DFT results

## AlSe$_{2}$Te$_{3}$Y$_{6}$ (C2/m)
r²SCAN+rVV10 results
reflectance (450 nm): 27 %
reflectance (550 nm): 32 %
reflectance (633 nm): 36 %
reflectance (650 nm): 37 %

## PtSbSr (P$\bar{6}$m2)
r²SCAN+rVV10 results
reflectance (450 nm): 36 %
reflectance (550 nm): 43 %
reflectance (633 nm): 57 %
reflectance (650 nm): 57 %

## CuGaSe$_{2}$ (P3m1)
DFT-r2SCAN results
reflectance (450 nm): 31 %
reflectance (550 nm): 29 %
reflectance (633 nm): 28 %
reflectance (650 nm): 28 %

## AgPd$_{2}$Sr (R$\bar{3}$m)
DFT-r2SCAN results
reflectance (450 nm): 53 %
reflectance (550 nm): 56 %
reflectance (633 nm): 58 %
reflectance (650 nm): 58 %

## Os$_{2}$Ti$_{5}$ (R$\bar{3}$m)
DFT-r2SCAN results
reflectance (450 nm): 57 %
reflectance (550 nm): 55 %
reflectance (633 nm): 51 %
reflectance (650 nm): 49 %

## Cu$_{3}$PdY$_{4}$ (Pmm2)
DFT-r2SCAN results
reflectance (450 nm): 44 %
reflectance (550 nm): 55 %
reflectance (633 nm): 60 %
reflectance (650 nm): 62 %

## IrRh$_{2}$V (Amm2)
DFT-r2SCAN results
reflectance (450 nm): 72 %
reflectance (550 nm): 72 %
reflectance (633 nm): 69 %
reflectance (650 nm): 69 %

## PtZn2 (Cmcm)
DFT-r2SCAN results
reflectance (450 nm): 45 %
reflectance (550 nm): 59 %
reflectance (633 nm): 67 %
reflectance (650 nm): 68 %

## DyRhSn (P$\bar{6}$2m)
DFT-r2SCAN results
reflectance (450 nm): 48 %
reflectance (550 nm): 48 %
reflectance (633 nm): 46 %
reflectance (650 nm): 45 %

## CaSr (P4/nmm)
DFT-r2SCAN results
reflectance (450 nm): 59 %
reflectance (550 nm): 75 %
reflectance (633 nm): 76 %
reflectance (650 nm): 75 %

## Rh6CuZn5 (Immm)
DFT-r2SCAN results
reflectance (450 nm): 53 %
reflectance (550 nm): 49 %
reflectance (633 nm): 48 %
reflectance (650 nm): 50 %

## Ge$_{2}$Ni$_{2}$Sm (I4/mmm)
DFT-r2SCAN results
reflectance (450 nm): 40 %
reflectance (550 nm): 37 %
reflectance (633 nm): 38 %
reflectance (650 nm): 41 %

## DySb (Pm$\bar{3}$m)
r²SCAN+rVV10 results
reflectance (450 nm): 43 %
reflectance (550 nm): 39 %
reflectance (633 nm): 27 %
reflectance (650 nm): 26 %

## Ag$_{2}$InLa$_{3}$ (P4/mmm)
DFT-r2SCAN results
reflectance (450 nm): 50 %
reflectance (550 nm): 55 %
reflectance (633 nm): 55 %
reflectance (650 nm): 56 %

## Sb$_{2}$Ti (I4/mcm)
DFT-r2SCAN results
reflectance (450 nm): 55 %
reflectance (550 nm): 54 %
reflectance (633 nm): 58 %
reflectance (650 nm): 58 %

## ScTiTe4 (P2/m)
r²SCAN+rVV10 results
reflectance (450 nm): 30 %
reflectance (550 nm): 37 %
reflectance (633 nm): 42 %
reflectance (650 nm): 43 %

## Ba$_{2}$LaO$_{6}$Pd (Fm$\bar{3}$m)
DFT-r2SCAN results
reflectance (450 nm): 25 %
reflectance (550 nm): 19 %
reflectance (633 nm): 15 %
reflectance (650 nm): 15 %

## antiperovskite CTlY$_{3}$
DFT-r2SCAN results
reflectance (450 nm): 48 %
reflectance (550 nm): 43 %
reflectance (633 nm): 46 %
reflectance (650 nm): 47 %

## CaAgAu2Ga2 (P-3m1)
DFT-r2SCAN results
reflectance (450 nm): 57 %
reflectance (550 nm): 66 %
reflectance (633 nm): 63 %
reflectance (650 nm): 63 %

## CuPdSi$_{2}$Sr (I$\bar{4}$m2)
DFT-r2SCAN results
reflectance (450 nm): 28 %
reflectance (550 nm): 48 %
reflectance (633 nm): 59 %
reflectance (650 nm): 60 %

## Ca$_{2}$IrNZn (P4/mmm)
DFT-r2SCAN results
reflectance (450 nm): 51 %
reflectance (550 nm): 51 %
reflectance (633 nm): 50 %
reflectance (650 nm): 50 %

## CoSe$_{2}$Zr$_{6}$ (P$\bar{6}$2m)
DFT-r2SCAN results
reflectance (450 nm): 52 %
reflectance (550 nm): 55 %
reflectance (633 nm): 59 %
reflectance (650 nm): 58 %

## Al$_{2}$PdPt$_{2}$ZnZr$_{3}$ (Amm2)
DFT-r2SCAN results
reflectance (450 nm): 52 %
reflectance (550 nm): 58 %
reflectance (633 nm): 60 %
reflectance (650 nm): 60 %

## Hf$_{2}$Pd$_{9}$Sb (P4/mmm)
DFT-r2SCAN results
reflectance (450 nm): 60 %
reflectance (550 nm): 58 %
reflectance (633 nm): 57 %
reflectance (650 nm): 56 %